KAgO2 (P2_1/c, no. 14), (010) surface, 7.4 Å thick / GGA-PBEsol / ionization potential 4.07 eV
LaFeSi (P4/nmm, no. 129) / revPBE / density of states within about 0.2 eV of the Fermi level 0.897 states/eV per atom
WCrSi4 (C2/m) / GGA-PBEsol / lattice constant a 8.278 Å / lattice constant b 3.142 Å / lattice constant c 6.253 Å
ordered W0.25Mo0.75S2 (P-6m2, no. 187), point defect O_S (site 1 of 4), 1 in every 24 substituted / rVV10 / lattice constant a 3.196 Å / lattice constant c 24.87 Å / mean distance from the doped site to its 3 nearest neighbours 2.105 Å / change in volume per atom -1.176 %
MgCd2ZnSe4 (I-4, no. 82) / PBE+D3(BJ) / calculated widest gap near the Fermi level 1.096 eV / calculated gap between filled and empty levels 1.096 eV
TiWAl4 (Amm2, no. 38), (010) surface, 5.8 Å thick / r²SCAN+SOC / work function 4.33 eV
Cu2Sb, thin film exposing the (001) face, approximately 12 Å thick / GGA-PBEsol / calculated band gap 0.00 eV
ordered In0.6Al0.4As (Cm, no. 8), point defect Te_As (site 2 of 5), 1 in every 15 substituted / r²SCAN / substitution energy 1.10 eV
SnGeSi2O8 (P1, no. 1) / GGA-PBE / volume 17.4 Å³ per atom
L10 CuNi, (110) surface, 8.7 Å thick / GGA-PBEsol / mean distance to the nearest neighbour 2.437 Å / distance between the film's outermost nuclei 6.967 Å / shortest distance between two atoms 2.410 Å
GeC (P-6m2, no. 187) / rev-vdW-DF2 / lattice constant a 3.234 Å / lattice constant c 6.981 Å / density 4.446 g/cm³ / mean distance to the nearest neighbour 1.867 Å / mean spacing of the layers 3.490 Å
NbCu2 (Fd-3m, no. 227), neutral point defect V_Cu, calculated in a cell of 24 atoms / GGA-PBEsol / density of states within about 0.4 eV of the Fermi level 1.263 states/eV per atom
NaAg2BiTe4 (Fmm2, no. 42) / GGA-PBEsol / lattice constant a 9.676 Å / lattice constant b 9.671 Å / lattice constant c 11.96 Å / density 5.684 g/cm³ / mean distance to the nearest neighbour 2.789 Å / mean distance from Bi to its 4 nearest neighbours 2.883 Å
SiO2 (C222_1, no. 20), (110) surface, 4.4 Å thick / GGA-PBE / electron affinity 2.94 eV [observed: SiO2 (phase not stated): electron affinity = 0.9 eV]
LiNbO3-type LiTaO3, (11-20) surface, 7.7 Å thick / GGA-PBE / electron affinity 3.99 eV
V3Ta2NbC6 (P-6) / GGA-PBEsol / formation energy -0.01 eV per atom